r²SCAN run on (010) Mg2 O3 Sr1 surface in Immm, 6.2 Å slab finished: electron affinity = 1.50 eV
r²SCAN+D3(BJ) run on (11-20) As1 Cu1 Mg1 surface in P3m1, 6.2 Å slab finished: electron affinity = 4.36 eV
GGA-PBEsol run on (001) Ba2 Hf1 O4 surface in I4/mmm, 20.0 Å slab (remark: doubtful) finished: electron affinity = 1.06 eV
optB86b-vdW run on (110) Ag1 At1 surface in F-43m, 9.4 Å slab finished: electron affinity = 4.24 eV
HSE06+D3 run on Mg1 Te1 in R-3m, two-dimensional structure, 3L finished: electron affinity = 2.99 eV
HSE12 run on (100) Ag3 P1 Se4 surface in Pmn21, 11.8 Å slab finished: electron affinity = 3.80 eV
r²SCAN+SOC run on (110) antifluorite Rb2O surface, 14.2 Å slab finished: electron affinity = 0.97 eV
HISS run on (010) Ge1 N2 O1 Ti1 surface in Cc, 9.0 Å slab finished: electron affinity = 2.73 eV
HSE run on (100) Al1 Ga2 N1 P2 surface in I-4m2, 5.5 Å slab finished: electron affinity = 4.49 eV
HSE run on Ba2CdSb2 in Cmc21, (100) surface, 7.3 Å film finished: electron affinity = 2.95 eV
r²SCAN run on (11-20) As1 Fr1 Zn1 surface in P-6m2, 4.2 Å slab finished: electron affinity = 1.54 eV
HISS run on KAsF6 in C2/m, (010) surface, 7.7 Å film finished: electron affinity = 2.76 eV
rVV10 run on S2 Sb6 Se2 Te5 in C2/m, two-dimensional structure, 1-layer finished: electron affinity = 4.71 eV
r²SCAN+D3(BJ) run on Ag1 P2 Sc1 Se6 in P-31c, two-dimensional structure, 2L finished: electron affinity = 4.04 eV
HSE12 run on (11-20) Ba1 Pt1 Te1 surface in P63/mmc, 9.2 Å slab finished: electron affinity = 2.90 eV
r²SCAN run on Cs2IrClBr5 in I4mm, (100) surface, 3.7 Å film finished: electron affinity = 5.79 eV